First-principles data

Formula; System; Theory; Remark; Result
the reaction CHCC* → CCC* + H* on Al/Co-terminated CoAl(110); -; rev-vdW-DF2; "not checked against measurements; the program warned about an electronic state"; reaction energy for separately adsorbed reactants and products -0.13 eV
the reaction CH3C(CH)CH2* → CH3C(CH)CH* + H* on Al/Ir-terminated IrAl(110); -; rev-vdW-DF2; not checked against measurements; reaction energy for separately adsorbed reactants and products -0.27 eV
methylated a-SiO2 (SiOCH model) with 2.8 Si-CH3 and 1.4 OH per nm²; reaction O-H* + Ti(NMe2)4 → O-Ti(NMe2)3* + HNMe2 (Ti(NMe2)4 = tetrakis(dimethylamido)titanium), surface cell area 1.45 nm²; rev-vdW-DF2//r²SCAN+rVV10; "not checked against measurements; one patch of a glass that a learned potential made; the slab may have a lower form"; "reaction energy from the separated reactants to the adsorbed products -1.63 eV; reaction energy to the fully separated products, referenced to the separated reactants -1.30 eV; ΔE_des (gaseous product) 0.33 eV"
Si(001)-(2×1):H surface, apart from the reacting sites; "reaction B2H6(g) → BH3* + BH3(g) (dissociative adsorption; one BH3 stays on the Si atom) at the two atoms of one dimer (bare Si and bare Sb), 2.36 nm² supercell"; r²SCAN+rVV10; "not checked against measurements; other bonds change too; the surface rearranged as it relaxed"; reaction energy with both reactants and products at infinite separation 1.19 eV
otherwise clean (001) surface of Si0.75Ge0.25, 2×1 reconstructed; reaction Cl* + H* → HCl(g) (recombinative desorption) at the two atoms of one dimer (Si-Cl and Si-H), 2.41 nm² supercell; r²SCAN+rVV10; "not checked against measurements; one random arrangement of the alloy; the surface rearranged as it relaxed"; "ΔE to the non-interacting products (reaction energy) 2.88 eV; pre-desorption reaction energy (to adsorbed products) 2.49 eV; desorption energy of the volatile product 0.39 eV"
Si(111) with one H bonded to every outermost Si atom; "etch step (*Si)SiF3 + HCl(g) → *SiH + SiClF3(g) (HCl breaking the last Si-Si back bond; once the site has reacted with 2 HF), 1.15 nm² supercell"; HSE06-D3(BJ)//r²SCAN+rVV10; "not checked against measurements; other bonds change too"; final-state energy before desorption, relative to the separated reactants -0.60 eV
decomposition of adsorbed Al(CH3)Cl to adsorbed AlCl and adsorbed CH3 on the Cu(111) surface; -; r²SCAN+rVV10//rev-vdW-DF2; this method puts whole depositions too far uphill; reaction energy for separately adsorbed reactants and products 0.38 eV
CH3CHCH* → CH3CCH* + H* on the Al-terminated Al3Ta(110) surface; -; r²SCAN+rVV10//rev-vdW-DF2; not checked against measurements; reaction energy for separately adsorbed reactants and products 0.68 eV
HF_ads → F_ads + H_ads on the (0001) surface of ruthenium; -; r²SCAN+rVV10//rev-vdW-DF2; not checked against measurements; reaction energy for separately adsorbed reactants and products -0.95 eV
the reaction CHOH* → CH* + OH* on Al-terminated RuAl(100); -; r²SCAN+rVV10//rev-vdW-DF2; not checked against measurements; reaction energy for separately adsorbed reactants and products -1.32 eV
decomposition of adsorbed CHC(CF3)O to adsorbed CF3CO and adsorbed CH on the Ir(211) surface; -; r²SCAN+rVV10//rev-vdW-DF2; not checked against measurements; reaction energy for separately adsorbed reactants and products -0.63 eV
reaction Mo((CH3)3CN)(N(CH3)2)2* → Mo(N(CH3)2)2* + (CH3)3CN* on Si-terminated tetragonal MoSi2(112); -; RPBE//rev-vdW-DF2; this method puts whole depositions too far uphill; reaction energy for separately adsorbed reactants and products -0.63 eV
reaction star-C4* → CCC* + C* on Co/Si-terminated CoSi(100); star-C4: three bare carbon atoms around a fourth; r²SCAN+rVV10//rev-vdW-DF2; "not checked against measurements; the surface itself rearranges; the slab's lower magnetic state isn't used"; reaction energy for separately adsorbed reactants and products 0.16 eV
bond scission of adsorbed CF4 that gives CF3* and F* on rhodium (211); -; RPBE//rev-vdW-DF2; not checked against measurements; reaction energy for separately adsorbed reactants and products -0.47 eV
scission of chemisorbed CH3C(CH3)C(CH3)CH3 into adsorbed CH3C(CH2)C(CH3)CH3 and adsorbed H on CsCl-type RuSi(110) with Ru/Si termination; -; r²SCAN+rVV10//rev-vdW-DF2; not checked against measurements; reaction energy for separately adsorbed reactants and products 0.22 eV
H2* + Br* → HBr* + H* on the silicon-terminated (110) surface of Mo3Si; -; optB88-vdW//rev-vdW-DF2; not checked against measurements; reaction energy for separately adsorbed reactants and products 1.22 eV
otherwise adsorbate-free Si(001)-(2×1); "reaction BH2* → BH* + H* (decomposition of an adsorbed fragment; the group's H moves to a surface Si atom that is three or more bonds from its site, and its B atom bonds to a surface Ge atom that is bonded to its site) at the two atoms of one dimer (Ge-BH2 and Ge-H), 2.36 nm² supercell"; rev-vdW-DF2//r²SCAN+rVV10; "not checked against measurements; a state with two lone dangling bonds may have a lower, spin-polarized form; the surface rearranged as it relaxed"; E_rxn 0.43 eV
reaction Ni(tmeda)* → Ni(CH3N(CH2)CH2CH2N(CH3)CH3)* + H* on Ni/Si-terminated NiSi(111); tmeda: tetramethylethylenediamine; r²SCAN+rVV10//rev-vdW-DF2; this method puts whole depositions too far uphill; reaction energy for separately adsorbed reactants and products -0.42 eV
CH3CH2CHCH2_ad → CH3CH2CHCH_ad + H_ad on PtSi (011) (Si-terminated, axes b < a < c); -; r²SCAN+rVV10//rev-vdW-DF2; not checked against measurements; reaction energy for separately adsorbed reactants and products 0.27 eV
amorphous Si3N4 with 4.3 NH2 and 4.3 NH per nm²; "reaction [C4H10O3Si]H* + HfCp(NMe2)3 → [C4H10O3Si]Hf(C5H5)(NMe2)2* + HNMe2 (HfCp(NMe2)3 = (cyclopentadienyl)tris(dimethylamido)hafnium) at a full inhibitor layer of butyltrihydroxysilane (bound by Si(nBu)(OH)3 + NH2* → SiC4H11O3* + NH3; 3.4 per nm²), 1.16 nm² cell"; r²SCAN+rVV10; "not checked against measurements; its edge-sharing tetrahedra may be unusually reactive; one patch of a glass that a learned potential made; the separated products may be too high; the slab has a lower form"; reaction energy to the fully separated products, referenced to the separated reactants -0.70 eV
splitting of SiBr3N(CH3)2* into N(CH3)2* and SiBr3* on the C54-TiSi2(111) surface with silicon as the outermost layer; -; RPBE//rev-vdW-DF2; not checked against measurements; reaction energy for separately adsorbed reactants and products -0.32 eV
MoO(HCl)(NH)_ads → MoO(NH)_ads + HCl_ads on Mo2N(001) (β phase, Mo/N surface termination); -; optB88-vdW//rev-vdW-DF2; this method puts whole depositions too far uphill; reaction energy for separately adsorbed reactants and products -0.12 eV
the reaction CHCHO* → C2H2* + O* on W(110); -; rev-vdW-DF2; not checked against measurements; reaction energy for separately adsorbed reactants and products -2.63 eV
Si22C22O33H66 model of organosilicate glass (SiCOH) with a methyl-to-silicon ratio of 1; reaction Si-CH3 + NH3 → Si-NH2 + CH4 of one molecule with one Si-CH3 bond, for one representative 1.85 Å Si–C bond, attacked Si coordinated by 3 O and 1 C, leaving C by 3 H and 1 Si, at 110°, 111° and 112° to the breaking bond; PBE0-D3(BJ) on r²SCAN+rVV10 geometries; "the same calculation in r2SCAN+rVV10 missed its lab check on reaction energies; the glass is a bond-switching model"; ΔE_rxn (vs. free molecule + empty glass, by-product removed to the gas phase, negative = favourable) -0.65 eV